{"formula": "rutile SnO2", "case": "Ag_Sn center, ground-state structure at each charge state q", "xc": "DD-r2SCAN", "remark": "the supercell may bias an open shell's anisotropy; not checked against measurements", "lowest eigenvalue of the elastic dipole tensor in charge state -1, with the Fermi level at the VBM (positive for lattice expansion) [eV]": 3.8, "P2 (principal elastic dipole components ordered P1 ≤ P2 ≤ P3, positive = expansive), q = -1, EF = E_VBM [eV]": 5.7, "maximum principal elastic dipole, charge -1, EF − E_VBM = 0 (positive for expansion) [eV]": 5.8}
{"formula": "bare tetragonal SrTiO3(001), TiO2-ended", "case": "etch step Cl2(g) → Cl (on 1 O and 1 Ti) + Cl (on 1 Ti) (Cl2 breaking its Cl-Cl bond), 1.21 nm² cell", "xc": "transition-state theory on ωB97M-V//r2SCAN+rVV10", "remark": "not checked against measurements; a lower path may exist", "log10 of the reaction rate per free site (s⁻¹) from the gas at 1 Torr and 25 °C": -0.9, "log10 of the reaction rate per free site (s⁻¹) from the gas at 1 Torr and 250 °C": 0.2, "log10 of the reaction rate per free site (s⁻¹) from the gas at 1 Torr and 600 °C": 1.0, "log10 of the first-order rate constant in s⁻¹ for reaction of the adsorbed reactant at 25 °C": 5.0, "log10 of the first-order rate constant in s⁻¹ for reaction of the adsorbed reactant at 250 °C": 8.0, "log10 of the first-order rate constant in s⁻¹ for reaction of the adsorbed reactant at 600 °C": 9.6}
{"formula": "dissociation of ScBr⁻ into Sc and Br⁻ in the gas phase", "xc": "ωB97M-V//ωB97X-D3(BJ)", "remark": "not checked against measurements", "0 K dissociation energy [eV]": 1.71}
{"formula": "Ru(0001) bearing 4.0 terrace Cl per nm²", "case": "etch step *RuO3 + *Cl → RuO3Cl(g) (the Ru is an adatom, and takes Cl from the terrace), in-plane supercell area: 1.01 nm2", "xc": "r2SCAN+rVV10", "remark": "not checked against measurements; a higher saddle may lie on the way; a lower path may exist; a structure isn't fully relaxed", "activation energy [eV]": 1.20}
{"formula": "uncovered Pt(111) substrate", "case": "one impact of a neutral 14.3 eV Xe atom, incident axis tilted 45° from the surface normal, two top-layer Pt atoms 1.59 and 1.69 Å off axis, slab T = 0 K", "xc": "r2SCAN molecular dynamics", "remark": "not checked against measurements; one trajectory, not a mean", "Xe kinetic energy after reflection [eV]": 8.24, "E_out/Ein for reflected Xe [%]": 57.6, "off-normal exit angle of the reflected Xe projectile [°]": 53, "Xe scattering angle on reflection (0 = undeflected) [°]": 82}
{"formula": "adsorbate-free Mo (110) facet", "case": "surface Mo atom (bonded to 10 Mo, and to C and O of the adsorbate; 0.1 Å above the adsorbate-free surface's top heavy atom; one of 3 alike) beside the adsorbed product of the step Co(C5H5)(CO)* → Co(C5H5)* + CO* (earlier: CoCp(CO)2 dissociates at its bond to CO), surface coverage 0.89 nm⁻²", "xc": "PBEsol ΔSCF on r2SCAN+rVV10 geometries", "remark": "its lab check passed, but had no case like this; the product may have lower forms", "Mo 3d5/2 core-level binding energy relative to EF (calibrated against one experimental peak) [eV]": 227.80, "Mo 3d5/2 relative binding energy (substrate line set to zero) [eV]": -0.09}
{"formula": "TiAl3", "sg": "I4/mmm", "case": "cleavage on the (110) plane, D022 structure, cut between atomic planes 1.35 Å apart, with Al outermost on one side and Ti and Al on the other", "xc": "r2SCAN meta-GGA", "remark": "not checked against measurements; may depend on the slab's thickness; r2SCAN probably overstates the clean faces' magnetism", "relaxed W_sep (1×1 cell, total for the two surfaces) [J m-2]": 3.40}
{"formula": "the gas-phase dissociative ionization e⁻ + IrCp(CO) → IrCp⁺ + CO + 2 e⁻", "xc": "ωB97M-V//ωB97X-D3(BJ)", "remark": "not checked against measurements; a ground state's spin is unsure", "thermodynamic threshold (T = 0 K) [eV]": 9.15}
{"formula": "Pd adatom on a free-standing InSe monolayer containing a single top-layer Se vacancy", "case": "at its most stable site", "xc": "r2SCAN+rVV10", "atomic moment of palladium by Hirshfeld analysis [μ_B]": 0.00, "M_tot [μ_B]": 0}
{"formula": "a single Co adatom on one layer of pseudomorphic Mo on Ta(110)", "xc": "transition-state theory on PBEsol with r2SCAN+rVV10's prefactor", "remark": "not checked against measurements; the added element's arrangement is assumed", "hop frequency per pathway in the easiest direction at 25 °C [s⁻¹]": 6700, "hop frequency per pathway in the easiest direction at 100 °C [s⁻¹]": 330000, "hop frequency per pathway in the easiest direction at 250 °C [s⁻¹]": 2.7e+07, "hop frequency per pathway in the easiest direction at 400 °C [s⁻¹]": 3.1e+08}
{"formula": "pristine TiN(100)", "case": "(2,4-dimethylpentadienyl)(ethylcyclopentadienyl)ruthenium adsorbed on a full inhibitor layer of bis(dimethylamino)dimethylsilane (bound by SiMe2(NMe2)2 → SiC4H12N* + C2H6N*; 1.1 per nm²), 10 Pa gas pressure, 1.78 nm² cell", "xc": "transition-state theory on optB88-vdW//r2SCAN+rVV10", "remark": "not checked against measurements; its electronic state is in doubt; with estimated vibrations", "log₁₀ of the equilibrium fractional surface coverage of the undissociated molecule at 250 °C, reactions excluded": -7.4}
{"formula": "the reaction Sc(N(CH3)2)2* + H* → Sc(N(CH3)2)* + HN(CH3)2* on Al/Sc-terminated Al3Sc(111)", "xc": "rev-vdW-DF2", "remark": "the saddle is only one stage's, and another may be higher; DFT didn't follow the whole path", "d(Sc–N) at the transition state for the bond being cleaved [Å]": 2.22, "d(N–H) at the transition state for the incipient bond [Å]": 1.41, "magnitude of the imaginary frequency at the transition state in the rigid-slab approximation [cm^-1]": 1228, "net Bader charge of the adsorbate at the transition state [e]": 0.29, "ΔZPE‡ (forward) [eV]": 0.01}
{"formula": "a free-standing (011) film of 8 cation layers cut from polar orthorhombic (Pca21) ZrO2", "case": "polar axis c, at +1.5% biaxial strain, with 1 × (OH⁻ added on the positive face and H⁺ added on the negative face) per 39 Å² cell", "xc": "r2SCAN+rVV10", "remark": "not checked against measurements", "interlayer separation Δz between cation planes 7 and 8 (plane 1 at the positive polar surface) [Å]": 1.569}
{"formula": "P63mc ZnO containing 1.2×10²¹ cm⁻³ of La_Zn substitutional defects (2.78% of Zn sites)", "case": "neutral dopants in a periodic supercell, undoped r2SCAN lattice parameters, without SOC", "xc": "LAK on r2SCAN geometries", "remark": "not checked against measurements", "Ω_cell × rms electron–dopant matrix element Mkk′ for k and k′ 0.60 Å⁻¹ apart at 1.05 eV from the band edge [eV Å³]": 49}
{"formula": "zinc-blende GaAs", "sg": "F-43m", "case": "Ge on Ga's site next to a vacancy of Ga, in the lowest form on its migration path", "xc": "r2SCAN meta-GGA", "remark": "this method missed its lab check", "lowest eigenvalue of the elastic dipole tensor in charge state -2, with the Fermi level at the VBM (positive for lattice expansion) [eV]": -6.9, "P2 (principal elastic dipole components ordered P1 ≤ P2 ≤ P3, positive = expansive), q = -2, EF = E_VBM [eV]": -6.6, "maximum principal elastic dipole, charge -2, EF − E_VBM = 0 (positive for expansion) [eV]": -6.1}
{"formula": "α-Al2O3", "sg": "R-3c", "case": "Ni on Al's site, charge +1, no free-carrier scattering, 1e20 defects/cm³, averaged over directions", "xc": "r2SCAN + T-matrix and Boltzmann transport", "remark": "this method missed its lab check on dopants that give free carriers; the defect's scattering is probably a little low", "phonon thermal conductivity at 200 K [W/m·K]": 65.6, "phonon thermal conductivity at 400 K [W/m·K]": 25.3, "phonon thermal conductivity at 600 K [W/m·K]": 16.4}
{"formula": "the gas-phase dissociative electron attachment e⁻ + SiH(OMe)3 → SiH(OMe)2⁻ + OCH3", "xc": "B2GP-PLYP-D3(BJ)//ωB97X-D3(BJ)", "remark": "not checked against measurements", "thermodynamic threshold (T = 0 K) [eV]": 4.04}
{"formula": "gaseous In(NMe2)2", "case": "name: bis(dimethylamido)indium", "xc": "ωB97X-D3(BJ)", "energy of zero-point vibrations [eV]": 4.426}
{"formula": "rutile-type TiO2", "case": "film orientation: (110), biaxial strain: 0%, SG: P42/mnm, axes: ideal rutile cell, a ≤ b, T: 0 K, single domain, constant strain", "xc": "DFT-LDA", "remark": "the same calculation in r2SCAN+rVV10 missed its lab check; undoped rutile TiO2 comes out much too soft", "average static dielectric constant": 243, "total (electronic + ionic) out-of-plane dielectric constant": 196, "static dielectric constant ε0 in the a direction": 196, "static εr along b": 196, "static εr along c": 336}
{"formula": "low-density amorphous structure of InGaZnO4 at 5.53 grams per cubic centimetre", "case": "Ga atom (neighbours O at 1.86, 1.91, 2.02 and 2.05 Å; H at 1.72 Å; nearest metal Zn at 2.63 Å; 1.72 Å from the defect) at an O vacancy holding one H (charge +1; as H on metal; the missing O was bonded to 1 Ga and 3 Zn; nearest metals Ga at 1.9 Å, Zn at 2.1 Å, Zn at 2.7 Å, Zn at 3.3 Å and Zn at 3.4 Å)", "xc": "HSE06 ΔSCF on r2SCAN geometries", "remark": "not checked against measurements; a learned potential made the glass; without the cell's charged background, about 0.2 eV higher per unit of positive charge", "Ga 2p core-level shift (CLS) from the mean Ga binding energy in the pristine film [eV]": 0.30}
{"formula": "gas-phase dissociative ionization e⁻ + HfCp2F → HfCp2⁺ + F + 2 e⁻", "xc": "B2GP-PLYP-D3(BJ)//ωB97X-D3(BJ)", "remark": "not checked against measurements", "thermodynamic threshold (T = 0 K) [eV]": 12.14}
{"formula": "α-cristobalite SiO2(101) surface with a single-silanol density of 4.9 nm⁻²", "case": "reaction O-H* + SiMe3(OMe) + NH3 → O-SiMe3* + MeOH + NH3 (first ligand exchange), 1.63 nm² simulation cell", "xc": "RPBE//r2SCAN+rVV10", "remark": "r2SCAN+rVV10 missed its lab check on barriers; a higher saddle may lie on the way; a lower path may exist; the saddle covers only a later part of the step", "activation energy from the adsorbed state [eV]": 1.63, "transition-state energy relative to the separated reactants [eV]": 1.29, "barrier for the back reaction of the adsorbed products [eV]": 1.29}
{"formula": "a-GaZnO (Ga:Zn = 2:1)", "case": "O atom (bonded to 2 Ga and 1 Zn; 3.80 Å from the defect) at an O vacancy (charge +2; the missing O was bonded to 3 Ga; nearest metals Ga at 2.2 Å, Ga at 2.2 Å, Ga at 2.8 Å, Ga at 3.3 Å and Zn at 3.4 Å)", "xc": "LAK on r2SCAN geometries", "remark": "such values missed their lab check; a learned potential made the glass; includes a lasting rearrangement of the glass; the sign means little, as η is near 1", "oxygen-17 quadrupolar coupling C_Q [MHz]": -4.24}
{"formula": "initially bare (10-10) surface of wurtzite ZnO after O→S exchange of 0.7 per nm²", "case": "in-plane supercell area: 1.34 nm2", "xc": "r2SCAN+rVV10", "remark": "from a provisional projection", "⟨ICOHP⟩ of S–Zn bonds, added S bound to 3 Zn [eV]": -2.51, "mean S-Zn bond order (ICOBI) for added S bonded to 3 Zn": 0.42}